DFT results

According to r²SCAN+rVV10 with HSE06 band edges, cubic HfRu(100) on orthorhombic SrV$_{2}$O$_{6}$(100) (remark: this method failed a lab check: a barrier's change between two metals on one substrate) has a Φ$_{Bn}$ of 0.34 eV and a Φ$_{Bp}$ of 3.87 eV.
According to r²SCAN+rVV10 with HSE06 band edges, tetragonal CuAl$_{2}$(211) on tetragonal SrCu$_{2}$O$_{2}$(100) (remark: this method failed a lab check: a barrier's change between two metals on one substrate) has a Φ$_{Bn}$ of 1.52 eV and a Φ$_{Bp}$ of 1.57 eV.
At the r²SCAN with HSE06 band edges level, a RhTe/ZnO(000$\bar{1}$) Schottky contact (remark: this method failed its lab check) shows a Φ$_{Bn}$ of 1.14 eV and a Φ$_{Bp}$ of 1.36 eV.
At the r²SCAN+rVV10 with HSE06 band edges level, Fm-3m Ca(110) on Cm ScAl3N4(010) [wurtzite (11-20)] (remark: this method failed a lab check: a barrier's change between two metals on one substrate) shows a Φ$_{Bn}$ of 2.03 eV and a Φ$_{Bp}$ of 3.01 eV.
According to r²SCAN+rVV10 with HSE06 band edges, hexagonal YCu$_{5}$(0001) on cubic ZnTe(110) (remark: this method failed a lab check: a barrier's change between two metals on one substrate) has a Φ$_{Bn}$ of 0.84 eV and a Φ$_{Bp}$ of 1.20 eV.
According to r²SCAN with HSE06 band edges, a Lu/O-terminated diamond(111) Schottky contact (remark: this method failed its lab check) has a Φ$_{Bn}$ of 3.78 eV and a Φ$_{Bp}$ of 1.52 eV.
According to r²SCAN with HSE06 band edges, a ScB$_{12}$/GaN(10$\bar{1}$0) Schottky contact (remark: this method failed its lab check) has a Φ$_{Bn}$ of 0.62 eV and a Φ$_{Bp}$ of 2.53 eV.
At the r²SCAN with HSE06 band edges level, an Y$_{3}$Si$_{5}$/Si(110) Schottky contact, with segregated Al (remark: this method failed its lab check) shows a Φ$_{Bn}$ of 0.54 eV and a Φ$_{Bp}$ of 0.58 eV.
According to r²SCAN+rVV10 with HSE06 band edges, Rh(111) on ZrO$_{2}$(001) (tetragonal zirconia structure) has a Φ$_{Bn}$ of 1.81 eV.
At the r²SCAN with HSE06 band edges level, Cu2Sb on AlGaN2(10-10) (remark: this method failed its lab check) shows a Φ$_{Bn}$ of 2.00 eV and a Φ$_{Bp}$ of 2.18 eV.
At the r²SCAN with HSE06 band edges level, YSi on InGaAs2(001) (remark: this method failed a lab check: a barrier's change between two contacts on one III–V crystal; this method failed a lab check: a barrier's change between two nitrides or other such compounds on Si or Ge) shows a Φ$_{Bn}$ of -0.32 eV and a Φ$_{Bp}$ of 0.84 eV.
At the r²SCAN with HSE06 band edges level, a VAu$_{2}$/GaN(000$\bar{1}$) Schottky contact (remark: this method failed its lab check) shows a Φ$_{Bn}$ of 1.48 eV and a Φ$_{Bp}$ of 1.67 eV.
At the r²SCAN+rVV10 with HSE06 band edges level, Pm-3m Fe4N(100) on Pnma Sb2S3(100) (remark: this method failed a lab check: a barrier's change between two metals on one substrate) shows a Φ$_{Bn}$ of 0.14 eV and a Φ$_{Bp}$ of 1.64 eV.
According to r²SCAN with HSE06 band edges, a GdSi$_{2}$/Ge(001) Schottky contact (remark: 4f levels left out) has a Φ$_{Bn}$ of 0.27 eV and a Φ$_{Bp}$ of 0.38 eV.
At the r²SCAN with HSE06 band edges level, ZrGa on c-BN(001) (remark: this method failed its lab check) shows a Φ$_{Bn}$ of 2.71 eV and a Φ$_{Bp}$ of 3.07 eV.
At the r²SCAN with HSE06 band edges level, a VCoSi/AlN(000$\bar{1}$) Schottky contact (remark: this method failed its lab check) shows a Φ$_{Bn}$ of 2.68 eV and a Φ$_{Bp}$ of 2.93 eV.
According to r²SCAN+rVV10 with HSE06 band edges, monoclinic CuAl(11$\bar{2}$) on cubic BaF$_{2}$(110) (remark: this method failed a lab check: a barrier's change between two metals on one substrate) has a Φ$_{Bn}$ of 2.60 eV and a Φ$_{Bp}$ of 6.24 eV.
At the r²SCAN+rVV10 with HSE06 band edges level, α-Co$_{2}$Si(001) on rhombohedral GaBO$_{3}$(10$\bar{1}$4) (remark: this method failed a lab check: a barrier's change between two metals on one substrate) shows a Φ$_{Bn}$ of 2.12 eV and a Φ$_{Bp}$ of 4.18 eV.
At the r²SCAN+rVV10 with HSE06 band edges level, hexagonal Dy(0001) on rhombohedral LaCuO$_{2}$(01$\bar{1}$2) (remark: this method failed a lab check: a barrier's change between two metals on one substrate; 4f levels left out) shows a Φ$_{Bn}$ of 0.99 eV and a Φ$_{Bp}$ of 2.83 eV.
At the r²SCAN+rVV10 with HSE06 band edges level, Pm-3m NiAl(110) on I4/mmm BaO2(001) (remark: this method failed a lab check: a barrier's change between two metals on one substrate) shows a Φ$_{Bn}$ of 2.91 eV and a Φ$_{Bp}$ of 0.95 eV.
According to r²SCAN+rVV10 with HSE06 band edges, orthorhombic PtGe$_{2}$(010) on rhombohedral CuFeO$_{2}$(01$\bar{1}$2) (remark: this method failed a lab check: a barrier's change between two metals on one substrate) has a Φ$_{Bn}$ of 0.71 eV and a Φ$_{Bp}$ of 1.01 eV.
According to r²SCAN+rVV10 with HSE06 band edges, tetragonal MoSi$_{2}$(101) on cubic Y$_{2}$O$_{3}$(110) (remark: this method failed a lab check: a barrier's change between two metals on one substrate) has a Φ$_{Bn}$ of 1.80 eV and a Φ$_{Bp}$ of 3.88 eV.
At the r²SCAN+rVV10 with HSE06 band edges level, hexagonal NbSe$_{2}$(0001) on rhombohedral CuInO$_{2}$(01$\bar{1}$2) (remark: this method failed a lab check: a barrier's change between two metals on one substrate) shows a Φ$_{Bn}$ of 0.78 eV and a Φ$_{Bp}$ of 0.91 eV.
According to r²SCAN with HSE06 band edges, a V$_{2}$C/AlGaAs$_{2}$(001) Schottky contact (remark: this method failed its lab check) has a Φ$_{Bn}$ of 0.81 eV and a Φ$_{Bp}$ of 0.93 eV.